Compound & Space group & System & Theory & Remark & Result \\
\hline
Si$_4$O$_5$N$_2$/Si(001) stack & - & O atom (bonded to 2 Si at 1.64 to 1.67 Å with an angle of 119°; 0.3 Å from the defect's centre; 1.3 Å into the amorphous Si4O5N2 from the interface) at an N vacancy (charge +1; 1.0 Å into the amorphous Si4O5N2 from the interface) in a stack & r²SCAN ΔSCF on HSE06 geometries & atoms' shifts narrowly missed their lab check; one small model of the interface; atoms move off their sites & E$_B$(O 1s, with defect) − E$_B$(O 1s, same atom without defect) 1.28 eV \\
a Si dangling bond (backed by three Si) near the interface of Al2O3 on Si(001) & - & 0.9 Å into the Si from interface 1, the upper (001) face of Si against Al2O3, total charge +1, reaction: Si-H + H on an anion → bare Si + H2 & HSE06 & one path at one site in one model; the end was held apart, and is no minimum; this method missed its lab check & reaction energy ΔE$_r$ (E$_{FS}$ − E$_{IS}$) 2.04 eV \\
gas-phase reaction Sb(NMe2)3 → SbH(NMe2)2 + MeN=CH2 & - & - & ωB97M(2)//PBE0-D3(BJ) & not checked against measurements & enthalpy of activation at 298 K (one step) 248.8 kJ/mol \\
Cu–Zr pair (neutral atoms, isolated) & - & most stable electronic state found, E = 0 for the dissociated atoms & scalar-relativistic ωB97M-V & not checked against measurements & interatomic potential at 2 Å -0.014 eV; interatomic potential at 2.2 Å -1.074 eV \\
first transition state in the aqueous cleavage of the Si-N bond of Si(OH)3-N(SiH3)2 (a cluster model of silicon nitride) by HF with H3PO4 & - & 3 further explicit waters, etchant at 1 mol/L, its parts already together, associative path; at this point: Si-F forms & ωB97M-V/SMD//B3LYP-D4 & - & Wiberg bond index of the Si–N bond to the leaving group 0.67; IAO partial charge of the central Si 1.86 e; IAO partial charge of the leaving nitrogen atom -1.34 e; Wiberg bond index (WBI) for the incipient Si–F bond 0.26 \\
TiRuSi & Ima2 & r2SCAN structure, axes c < a < b & HSE06 + Boltzmann transport with a constant mean free path & the same calculation in r2SCAN missed its lab check; so anisotropic that a polycrystal's value can lie far from the mean & Hall carrier density at 295 K from the absolute value of the average Hall coefficient 1.23 ×10²² cm⁻³; 295 K Hall mobility per nm of MFP 1.23 cm²/(V s) \\
Si2ON2 & Cmc21 & B on O's site & DD-RSH-CAM & a charge may not be stable; the host's gap may be too wide & (+3/+2) defect level above the top of the valence band 1.53 eV; (+3/+2) defect level below the bottom of the conduction band 6.58 eV; (+2/+1) defect level above the top of the valence band 1.59 eV; (+2/+1) defect level below the bottom of the conduction band 6.52 eV \\
monoclinic zirconium oxide & - & F$_\text{i}$–H$_\text{i}$ pair, charge -1, spin 1/2, about C1 symmetry, nucleus: F with 3 Zr at 2.11 to 2.48 Å and 2 O at 2.26 to 2.27 Å, part of the defect, 3.43 Å from the atom with the most spin & r²SCAN on HSE06 geometries & this charge is never the stable one; in a test radical the isotropic part was over 25% off the all-electron value & Fermi contact hyperfine constant for ¹⁹F 4.55 MHz; anisotropic ¹⁹F hyperfine constant b (A∥ = a + 2b) 3.11 MHz \\